* Re(0001) with 1.0 Br per nm² on its terrace, etch step *ReBr2 + *Br → ReBr3(g) (the Re is an adatom, and takes Br from the terrace), 1.05 nm² cell: r2SCAN+rVV10 (remark: not checked against measurements; the open-shell product is less sure) overall activation barrier including product desorption (maximum energy increase from any state to a subsequent one) 6.96 eV
* m-HfO2, Ag(i), overall spin moment 1 μB when the defect charge is +2, 0 μB when it is +1: DFT (r2SCAN) (remark: from an extrapolated curve; such values missed their lab check) relaxation energy in charge state +2, from the equilibrium geometry of charge state +1 1.21 eV
* monoclinic ZrO2 (space group P21/c), Mg(Zr)-V(O) pair, charge state 0, at the O site coordinated by 3 Zr at 2.05–2.16 Å: DFT (r2SCAN) (remark: such values missed their lab check) initial-state O 1s BE shift vs. pristine bulk (one atom at 2.0 Å from the defect center, lower-valued of 2 distinct environments there) -0.28 eV, O 1s BE(defective) − BE(pristine), initial state only, single atom, higher-valued of 2 kinds of site at 2.0 Å from the defect centre 0.00 eV, initial-state ΔBE(O 1s) vs. defect-free crystal (single atom at r = 2.1 Å from defect center) -0.47 eV, initial-state ΔBE(O 1s) vs. defect-free crystal (single atom at r = 2.6 Å from defect center) -0.54 eV, initial-state ΔBE(O 1s) vs. defect-free crystal (single atom at r = 2.7 Å from defect center) -0.42 eV, initial-state O 1s BE shift vs. pristine bulk (one atom at 3.2 Å from the defect center, lower-valued of 2 distinct environments there) -0.28 eV
* SiMe3(NMe2) adsorbed on amorphous SiO2 with 4.1 F per nm², coverage 0.69 × 10¹⁴ cm⁻², molecular state: RPBE-D3//r2SCAN+rVV10 (remark: not checked against measurements; one small patch, and a learned potential made the glass; the surface is metastable, as it has a lower form) adsorption energy E_ads (negative = exothermic) -0.61 eV
* Ti grown pseudomorphically on monolayer WSe2: DFT (PBEsol) (remark: the same calculation in r2SCAN+rVV10 missed its lab check on wetting) ΔE per atom for adding monolayer 1 from unstrained bulk metal (< 0 for wetting) 1.54 eV, layer 2 addition energy per atom, relative to the equilibrium bulk metal -0.03 eV, layer 3 addition energy per atom, relative to the equilibrium bulk metal 0.31 eV, Δγ for the first monolayer, bulk-metal reference 2.67 J m-2, Eb(1 ML) = (E_slab + N E_atom − EML/slab)/N 4.28 eV
* rock-salt-structured MgO with Mg-site Be substitution (2 in 16 f.u.), (111) epilayer with -1% biaxial strain, single SQS realization, P1 symmetry, pseudocubic lattice constants a ≤ b ≤ c: DFT (PBEsol) (remark: not checked against measurements) unit cell parameter a 4.162 Å, length of lattice vector b 4.162 Å, c 4.171 Å, cell volume per formula unit 18.06 Å³, maximum deviation from 90° of the angles between lattice vectors 0.5 °
* gas-phase reaction Al(CH3)3 + SiH3OH → Al(OSiH3)(CH3)2 + CH4, second reactant: a molecular model of a lone silanol, in its smallest model; surface modeled: silica: r2SCAN-D4//ωB97X-D3(BJ) (remark: not checked against measurements) reaction enthalpy ΔHr (298 K) -174.9 kJ/mol
* reaction Ir(MeCp)(chd)* → Ir(cyclo[CH2CHCHCHCHCH])(MeCp)* + H* on Ir(111) precovered with 5.6 NH per nm², 1.61 nm² cell, chd: 1,3-cyclohexadiene: harmonic transition-state theory on rev-vdW-DF2 (remark: this method missed its lab check on clean surfaces' barriers; the layer has a lower arrangement that the search missed; the search may have missed a lower arrangement of the layer; may be too fast, as any rise to the separated fragments isn't counted) log₁₀ of the forward rate constant kf (s⁻¹) at 200 °C 1.1, log₁₀ of the forward rate constant kf (s⁻¹) at 300 °C 3.1, log₁₀ of the forward rate constant kf (s⁻¹) at 400 °C 4.5, log10 of the reactive sticking coefficient at 300 °C, neglecting site blocking by the layer -6.7
* gas-phase dissociative ionization e⁻ + SnMe2(vinyl) → SnMe2⁺ + C2H3 + 2 e⁻: CCSD(T)//ωB97X-D3(BJ) (remark: not checked against measurements) thermochemical threshold at 0 K 9.78 eV
* fourth intermediate in the aqueous cleavage of the Si-N bond of Si(NH2)2F-NHSiH3 (a cluster model of silicon nitride) by water, 4 further explicit waters, in pure water, associative path; at this point: adduct: B3LYP-D4/C-PCM internuclear distance of the scissile Si–N bond to the leaving group 1.994 Å, Si–O bond distance (new bond) 1.626 Å, angle of the new bond relative to the bond to the leaving group 88 °
* the aqueous cleavage of the B-N bond of B(OH)2-NHSiH3 (a cluster model of SiBN) by HF with H3O⁺, 3 further explicit waters, etchant at 1 mol/L, its parts already together, associative path: ωB97M-V/C-PCM//B3LYP-D4 (remark: this method missed its lab check) Gibbs free energy of association of the separated reactants into the reactant complex at 25 °C 21.9 kJ/mol, ΔG at 25 °C from the separated reactants to the first transition state (B–F bond formation with hydrogen transfer) 34.7 kJ/mol, ΔG(separated reactants → intermediate adduct) at 25 °C -20.0 kJ/mol, ΔG_TS2 relative to the free reactants (B-N breaking, T = 25 °C) 14.0 kJ/mol, ΔG of the product complex vs. separated reactants (25 °C) -47.5 kJ/mol
* InGaZnO4 (amorphous, quench rate = 270 K/ps), In atom (bonded to 5 O; 3.66 Å from the defect) at an O vacancy (charge 0; the missing O was bonded to 1 In and 2 Ga; nearest metals Ga at 1.4 Å, Ga at 1.5 Å, In at 2.3 Å, In at 3.3 Å and In at 3.7 Å): HSE06 on r2SCAN geometries (remark: such values missed their lab check, which had only other elements; a learned potential made the glass; includes a lasting rearrangement of the glass) C_Q(¹¹⁵In) 245 MHz
* Sn adatom on free-standing monolayer SnSe (puckered): dielectric-dependent range-separated hybrid r2SCAN (remark: such values missed their lab check) (2+/+) charge transition level above the VBM 0.87 eV, (2+/+) charge transition level below the CBM 1.32 eV, ε(+2/+1) − E_vac -4.21 eV, (+/0) charge transition level above the VBM 0.99 eV, (+/0) charge transition level below the CBM 1.20 eV, ε(+1/0) − E_vac -4.09 eV
* splitting of Al(C2H5)2I* into Al(C2H5)I* + C2H5* on the mixed aluminum/scandium-terminated Al3Sc(111) surface: harmonic transition-state theory on optB88-vdW//rev-vdW-DF2 (remark: the same calculation in rev-vdW-DF2 missed its lab check on barriers; an adsorbate has partly split) log₁₀ of the forward rate constant kf (s⁻¹) at 200 °C 4.9, log₁₀ of the forward rate constant kf (s⁻¹) at 300 °C 6.1, log₁₀ of the forward rate constant kf (s⁻¹) at 400 °C 7.0
* amorphous indium gallium zinc oxide with an atomic ratio of In:Ga:Zn = 2:1:1, O atom (bonded to 1 In, 1 Ga and 2 Zn; 3.08 Å from the defect) at interstitial H (charge -1; as H on metal; nearest metals Zn at 1.6 Å, Zn at 1.7 Å, In at 2.6 Å, Ga at 2.9 Å and Zn at 3.2 Å): LAK on r2SCAN geometries (remark: such values missed their lab check; a learned potential made the glass; usually not the lowest form at this charge; includes a lasting rearrangement of the glass; the sign means little, as η is near 1) C_Q(¹⁷O) -3.52 MHz
* gas-phase reaction SnMe(NMe2)3 + HF → SnMeF(NMe2)2 + HNMe2: transition-state theory on PBE0-D3(BJ) (remark: not checked against measurements; the reactants first form a complex; the barrier from the reactants' complex may be much higher; at the collision or kT/h limit) log10 of the pseudo-first-order rate coefficient (s⁻¹) at 400 °C under 100 Pa of the co-reactant 6.9
* the gas-phase dissociative ionization e⁻ + ZnEt2(NCMe) → ZnEt2 + MeCN⁺ + 2 e⁻, NCMe: acetonitrile: B2GP-PLYP-D3(BJ)//ωB97X-D3(BJ) (remark: not checked against measurements) thermochemical threshold at 0 K 12.29 eV
* the reaction Ti(CH3C(CH2)CH3)F3* → TiF3* + CH3C(CH2)CH3* on Al-terminated Al3Ti(110): rev-vdW-DF2 (remark: this method missed its lab check; no saddle was found on the path) barrier along the proposed path, relative to the adsorbed reactant 0.68 eV
* fully strained (unrelaxed in-plane) epitaxial Co layer on Au(110), θ = 2 ML: r2SCAN+rVV10 (remark: two layers have merged into one denser, buckled layer) vacuum level relative to the Fermi level 4.60 eV, nearest-neighbour distance between first-layer atoms and substrate Au atoms 2.64 Å, Bader charge per atom in the first layer 0.17 e, abs(ms) per atom in the topmost layer, Hirshfeld partitioning 2.03 μ_B, first moment of the top layer's d-projected DOS relative to EF -1.50 eV
* tetragonal P42/nmc phase of HfO2 with 6.25% Si on cation sites, the dopants filling neighbouring cation planes one after another, planes normal to the polar phase's b axis, variable-cell relaxation to zero stress, Hf30Si2O64 supercell: DFT (r2SCAN) (remark: not checked against measurements; the tetragonal cell is distorted, and is tetragonal only on average; the atoms moved further after the cell was relaxed, which leaves some stress) shortest axis of the pseudocubic unit cell 5.037 Å, intermediate pseudocubic lattice constant 5.046 Å, maximum pseudocubic lattice parameter 5.174 Å
* NH2/OH/NH-terminated amorphous Si2N2O (1.7, 3.4 and 3.4 groups/nm², respectively), AsH3 adsorbed, in-plane cell area 1.18 nm²: r2SCAN+rVV10 (remark: one patch of a glass that a learned potential made; the slab has a lower form) Δμz of the cell on adsorption, with z along the outward normal and positive meaning positive end outward -0.01 e Å, ZPE correction to the adsorption energy 0.04 eV, adsorption entropy ΔS_ads at 250 °C and 1 bar, harmonic approximation -124 J/(mol K)
* Mo(C6H6)2 on a TiN(111) slab whose next N layer is fully exchanged for O, coverage 1.08 × 10¹⁴ cm⁻², molecular state: r2SCAN+rVV10 (remark: not checked against measurements; an idealized termination) adsorption energy E_ads (negative = exothermic) -1.42 eV
* amorphous-phase SrTiO3, reaction Ti-O + H2O → Ti-OH + H-O of one molecule with one Ti-O bond, local environment of one typical 1.78 Å bond: 4 O around the attacked Ti, 1 Ti and 3 Sr around the departing O, with angles of 99°, 108° and 133° to the bond at the latter: PBE0-D3(BJ) on r2SCAN+rVV10 geometries (remark: a learned potential made the glass) calculated Γ-point band gap of the cell before the molecule is introduced 5.25 eV, calculated Γ-point band gap of the supercell in the pre-reaction complex 5.24 eV
* free-standing brookite TiO2(100) slab with 6 cation layers, Miller indices referred to a 9.2 × 5.4 × 5.1 Å cell, under +2% biaxial strain, clean surfaces: r2SCAN+rVV10 (remark: not checked against measurements) cation Bader charge averaged over cation layer 1 on both sides (layer 1 = outermost) 2.25 e, cation Bader charge averaged over cation layer 2 on both sides (layer 1 = outermost) 2.35 e, cation Bader charge averaged over cation layer 3 on both sides (layer 1 = outermost) 2.35 e
* F-terminated amorphous Al2O3 (7.2 F nm⁻²), F atom (bonded to W, and to Al of the surface; one of 3 alike) of intact adsorbed WF6, coverage = 0.90/nm2: r2SCAN ΔSCF on r2SCAN+rVV10 geometries (remark: its lab check passed, but had no case like this; one small patch, and a learned potential made the glass; the surface is metastable, as it has a lower form; a bond of the surface opens) F 1s XPS binding energy referred to the vacuum level of the surface before adsorption and calibrated to a single measured peak 692.66 eV
* vacancy-compensated Cd-doped Hf0.5Zr0.5O2 in the antipolar Pbca structure, 9.38% Cd on cation sites, 4.69% V_O on O sites, zero external stress, random alloy modelled by one Zr15Hf14Cd3O61 SQS: r2SCAN+rVV10 effective coordination number around O 3.4, mean bond distance of O to its bonded neighbours 2.142 Å
* argon–tungsten neutral-atom pair in isolation, lowest state found, impact parameter b = 0, vs. Ecm: scalar-relativistic MP2 (remark: not checked against measurements; lacks spin-orbit coupling, which matters here) minimum internuclear distance at a collision energy of 1 eV 2.317 Å, minimum internuclear distance at a collision energy of 3 eV 1.979 Å, minimum internuclear distance at a collision energy of 10 eV 1.649 Å, minimum internuclear distance at a collision energy of 30 eV 1.377 Å, minimum internuclear distance at a collision energy of 100 eV 1.078 Å
* reaction Co(CO)2* → Co(CO)* + CO* on Co/Si-terminated CoSi(100) precovered with 8.5 SiCl per nm², slab cell with a surface area of 1.17 nm²: r2SCAN+rVV10//rev-vdW-DF2 (remark: this method puts whole depositions too far uphill; the layer rearranges into a higher form than its reference, and a lower one may exist; the search may have missed a lower arrangement of the layer; the slab's lower magnetic state isn't used) ΔE of reaction with adsorbates at infinite separation -1.20 eV
* rock salt ScBi (space group Fm-3m), crystal structure from r2SCAN: LAK (remark: without dispersion, so weakly bound layers or chains may lie too far apart) product of bulk resistivity and electron mean free path, ρ₀λ, for constant mean free path 48.8 ×10⁻¹⁶ Ω m²
* YRu2Si2 (space group I4/mmm), crystal structure from r2SCAN: r2SCAN + Boltzmann transport with a constant mean free path (remark: this method missed its lab check) 295 K Hall concentration (unsigned, from the mean Hall coefficient) 3.63 ×10²² cm⁻³, Hall-effect mobility at 295 K per nm of carrier mean free path 1.28 cm²/Vs
* c-Si, Nb(i), charge 0, spin 1/2, about C3v symmetry, nucleus: Si with 4 Si at 2.31 to 2.35 Å, 4.84 Å from the atom with the most spin: r2SCAN on HSE06 geometries (remark: sensitive to the k-mesh) local spin population from Voronoi analysis 0.032 electrons
* CHC adlayer on the N-terminated ε-TaN(10-11) surface, slab cell with a surface area of 1.12 nm²: rev-vdW-DF2 electron work function at a surface coverage of 0.9 nm⁻² 4.38 eV, Δq_Bader per adsorbate (mean, negative for electron gain) at 0.9 nm⁻² -1.50 e, electron work function at a surface coverage of 2.7 nm⁻² 4.58 eV, Δq_Bader per adsorbate (mean, negative for electron gain) at 2.7 nm⁻² -1.35 e, electron work function at a surface coverage of 3.6 nm⁻² 4.56 eV, Δq_Bader per adsorbate (mean, negative for electron gain) at 3.6 nm⁻² -1.36 e